SevenNet-0 (machine-learned potential) run on KInC₂O₆ (R3̄, no. 148) finished: lowest optical phonon at the zone centre (negative if imaginary) = 93.43 cm⁻¹
PBEsol run on MgPt₂Al (P4/mmm, no. 123), on the lattice of MgAu2Al finished: lowest optical phonon at the zone centre (negative if imaginary) = 65.08 cm⁻¹